Simulation summary

The (11-20) surface of Mn3Co3Si2 (R3m) (7.9 Å film) was studied in PET-OMat-S (machine-learned potential), where its surface energy equals 2.2 J/m2.

Within MS1, the (11-20) surface of NaLi2LaP2 (P-3m1) (10.7 Å film) (remark: doubtful: it includes the strain energy of another functional's geometry) is found to have a surface energy of 0.9 J/m2.

The (110) surface of YZrN2 (P4/mmm) (9.4 Å film) was studied in PET-OMat-S (machine-learned potential), where its surface energy equals 1.0 J/m2.

Within r2SCAN, tetragonal Ir4RuW5(110) surface (P4/mmm, tetragonal) (thickness t = 7.8 Å) is found to have a surface energy of 3.6 J/m2.

tetragonal AlRh2Ti(100) surface (I4/mmm, tetragonal) (thickness t = 6.2 Å) was studied in mBEEF (remark: doubtful: it includes the strain energy of another functional's geometry), where its surface energy equals 2.4 J/m2.

arsenopyrite-type iridium pernitride(010) surface (thickness t = 9.8 Å) was studied in HSE06 (remark: doubtful: it includes the strain energy of another functional's geometry), where its surface energy equals 2.7 J/m2.

Within PBEsol, trigonal Al3NiCo2(11-20) surface (P3m1, trigonal) (thickness t = 5.4 Å) is found to have a surface energy of 1.8 J/m2.

Within PBEsol, tetragonal MoV(100) surface (P4/nmm, tetragonal) (thickness t = 12.2 Å) (remark: doubtful: the cells may differ in a second way, such as a distortion that only some of them made, so their differences needn't come from the stated change) is found to have a surface energy of 3.5 J/m2.

The (11-20) surface of MgHg3ZnTe5 (R3m) (9.1 Å film) was studied in MS-B86bl (remark: doubtful: it includes the strain energy of another functional's geometry), where its surface energy equals 0.1 J/m2.

rhombohedral SrLi2Na2P2(11-20) surface (R-3m, rhombohedral) (thickness t = 4.4 Å) was studied in rev-vdW-DF2 (remark: doubtful: it includes the strain energy of another functional's geometry), where its surface energy equals 0.6 J/m2.

tetragonal CoCr2(101) surface (I4/mmm, tetragonal) (thickness t = 9.4 Å) was studied in MACE-MPA-0 (machine-learned potential), where its surface energy equals 2.7 J/m2.

Within r2SCAN+SOC, the (10-10) surface of BaHfS3 (R-3c) (8.1 Å film) (remark: doubtful: it includes the strain energy of another functional's geometry) is found to have a surface energy of 0.6 J/m2.

orthorhombic AlY(001) surface (Cmcm, orthorhombic) (thickness t = 8.8 Å) was studied in r2SCAN (remark: doubtful: it includes the strain energy of another functional's geometry), where its surface energy equals 1.2 J/m2.

Within PBEsol, tetragonal CuRhZrSi2(100) surface (I-4m2, tetragonal) (thickness t = 5.6 Å) is found to have a surface energy of 2.4 J/m2.

The (0001) surface of Cs2TaBr6 (P-3m1) (6.3 Å film) was studied in LDA (remark: doubtful: it includes the strain energy of another functional's geometry), where its surface energy equals 0.1 J/m2.

Within r2SCAN, cubic PtBaGe(001) surface (P213, cubic) (thickness t = 6.7 Å) is found to have a surface energy of 0.9 J/m2.

Within MACE-MPA-0 (machine-learned potential), orthorhombic Nb2TiGe6(001) surface (C222, orthorhombic) (thickness t = 13.5 Å) is found to have a surface energy of 1.6 J/m2.

Within PET-OMat-S (machine-learned potential), the (001) surface of Zr3Sn (Cmcm) (5.1 Å film) is found to have a surface energy of 1.3 J/m2.

The (100) surface of Ta2CoSi2 (C2/m) (8.4 Å film) was studied in HSE06 (remark: doubtful: it includes the strain energy of another functional's geometry), where its surface energy equals 2.7 J/m2.

monoclinic Cd5MgTe6(010) surface (Cm, monoclinic) (thickness t = 13.7 Å) was studied in MACE-MPA-0 (machine-learned potential), where its surface energy equals 0.2 J/m2.

Within r2SCAN, hexagonal RhRu5(11-20) surface (P-6m2, hexagonal) (thickness t = 6.7 Å) is found to have a surface energy of 3.5 J/m2.

The (100) surface of RbMgMnCl6 (C2) (9.8 Å film) was studied in PBEsol, where its surface energy equals 0.1 J/m2.

hexagonal Sc2PAs(11-20) surface (P63/mmc, hexagonal) (thickness t = 3.8 Å) was studied in MACE-MPA-0 (machine-learned potential) (remark: doubtful), where its surface energy equals 0.9 J/m2.

rhombohedral InPt4Sc3(10-10) surface (R-3m, rhombohedral) (thickness t = 6.6 Å) was studied in HSE12s (remark: doubtful: it includes the strain energy of another functional's geometry), where its surface energy equals 1.4 J/m2.

trigonal Cu2YCaGe2(11-20) surface (P-3m1, trigonal) (thickness t = 8.4 Å) was studied in r2SCAN+SOC (remark: doubtful: it includes the strain energy of another functional's geometry), where its surface energy equals 1.4 J/m2.

Within BLYP, trigonal CaCsSbCl6(11-20) surface (P312, trigonal) (thickness t = 14.0 Å) (remark: doubtful: it includes the strain energy of another functional's geometry) is found to have a surface energy of 0.1 J/m2.

Within HSE06, the (101) surface of scheelite-type YVO4 (I41/a) (13.7 Å film) is found to have a surface energy of 0.9 J/m2.

ilmenite-type zinc metagermanate(10-11) surface (thickness t = 8.2 Å) was studied in HSEsol (remark: doubtful: it includes the strain energy of another functional's geometry), where its surface energy equals 1.6 J/m2.

monoclinic Zr3Hf2C5(100) surface (C2/m, monoclinic) (thickness t = 19.0 Å) was studied in HISS (remark: doubtful: it includes the strain energy of another functional's geometry), where its surface energy equals 4.3 J/m2.

Within r2SCAN+SOC, tetragonal Pt7Hf(100) surface (I4/mmm, tetragonal) (thickness t = 3.9 Å) (remark: doubtful: it includes the strain energy of another functional's geometry) is found to have a surface energy of 2.2 J/m2.

Within r2SCAN, tetragonal BiAgSTe(100) surface (P4/nmm, tetragonal) (thickness t = 4.7 Å) is found to have a surface energy of 0.1 J/m2.

The (11-20) surface of ScPdSi (P-6m2) (6.3 Å film) was studied in r2SCAN (remark: doubtful: the cells may differ in a second way, such as a distortion that only some of them made, so their differences needn't come from the stated change), where its surface energy equals 1.7 J/m2.